{"compound": "Cu2Nb3Se6", "space_group": "Cmc21", "method": "r2SCAN+rVV10", "shear modulus [GPa]": 46, "Young's modulus E [GPa]": 116}
{"compound": "Eu₂Y", "space_group": "I4/mmm, #139", "method": "r2SCAN+rVV10", "shear modulus [GPa]": 14, "Young's modulus E [GPa]": 34}
{"compound": "MgS", "space_group": "F4̄3m, #216", "method": "DFT (r2SCAN)", "shear modulus [GPa]": 21, "Young's modulus E [GPa]": 57}
{"compound": "Cu₅Sn₂Te₇", "space_group": "C2, #5", "method": "DFT (r2SCAN)", "shear modulus [GPa]": 22, "Young's modulus E [GPa]": 57}
{"compound": "CaMgBi", "space_group": "P4/nmm, #129", "method": "r2SCAN+rVV10", "shear modulus [GPa]": 18, "Young's modulus E [GPa]": 47}
{"compound": "Sc4Si2N", "space_group": "I4/mmm", "method": "DFT (r2SCAN)", "shear modulus [GPa]": 64, "Young's modulus E [GPa]": 160}
{"compound": "LiTaTeO6", "space_group": "R3", "method": "DFT (PBEsol)", "shear modulus [GPa]": 100, "Young's modulus E [GPa]": 233}
{"compound": "LuTiO₃Br", "space_group": "C2/m, #12", "method": "DFT (r2SCAN)", "shear modulus [GPa]": 45, "Young's modulus E [GPa]": 116}
{"compound": "ZrNi₅Zn₇", "space_group": "Imm2, #44", "method": "DFT (r2SCAN)", "shear modulus [GPa]": 63, "Young's modulus E [GPa]": 164}
{"compound": "SrAg₂In₂", "space_group": "Pnma, #62", "method": "DFT (r2SCAN)", "shear modulus [GPa]": 17, "Young's modulus E [GPa]": 47}
{"compound": "Y₄Sn₂C", "space_group": "I4/mmm, #139", "method": "DFT (r2SCAN)", "shear modulus [GPa]": 47, "Young's modulus E [GPa]": 116}
{"compound": "ZrNi₄In", "space_group": "F4̄3m, #216", "method": "DFT (PBEsol)", "shear modulus [GPa]": 75, "Young's modulus E [GPa]": 198}
{"compound": "Ca₂Pt₉Ge₃", "space_group": "C2/c, #15", "method": "DFT (r2SCAN)", "shear modulus [GPa]": 44, "Young's modulus E [GPa]": 122}
{"compound": "NiIrSi", "space_group": "Pnma, #62", "method": "DFT (r2SCAN)", "shear modulus [GPa]": 78, "Young's modulus E [GPa]": 212}
{"compound": "α-Ta₅Si₃", "method": "DFT (r2SCAN)", "shear modulus [GPa]": 125, "Young's modulus E [GPa]": 315}
{"compound": "Sc₄Pt₃Zn", "space_group": "R3̄m, #166", "method": "DFT (r2SCAN)", "shear modulus [GPa]": 32, "Young's modulus E [GPa]": 88}
{"compound": "ordered VSe₀.₉₃₇₅S₀.₀₆₂₅", "space_group": "Fmm2, #42", "method": "DFT (r2SCAN)", "shear modulus [GPa]": 53, "Young's modulus E [GPa]": 132}
{"compound": "ScPd5", "space_group": "P6/mmm", "method": "DFT (r2SCAN)", "shear modulus [GPa]": 52, "Young's modulus E [GPa]": 140}
{"compound": "Sr₃NiZn₂", "space_group": "Pnma, #62", "method": "r2SCAN+rVV10", "shear modulus [GPa]": 13, "Young's modulus E [GPa]": 34}
{"compound": "LiPtSb₂", "space_group": "P3̄m1, #164", "method": "r2SCAN+rVV10", "shear modulus [GPa]": 26, "Young's modulus E [GPa]": 66}
{"compound": "MgTe₂O₅", "space_group": "Pbcn, #60", "method": "DFT (r2SCAN)", "shear modulus [GPa]": 40, "Young's modulus E [GPa]": 99}
{"compound": "BiSc₆S₄", "space_group": "Cmcm, #63", "method": "r2SCAN+rVV10", "shear modulus [GPa]": 44, "Young's modulus E [GPa]": 115}
{"compound": "Th5SbTe4", "space_group": "P4/mmm", "method": "r2SCAN+rVV10", "shear modulus [GPa]": 56, "Young's modulus E [GPa]": 139}
{"compound": "RbNaO", "space_group": "P4/nmm", "method": "DFT (r2SCAN)", "shear modulus [GPa]": 18, "Young's modulus E [GPa]": 47}